Computed values

At the LDA (VWN) level, ScGe₂ (Cmcm) (uniaxial strain ε = +2.4% along [001]) shows a density of states within about 0.2 eV of the Fermi level of 0.407 states/eV per atom.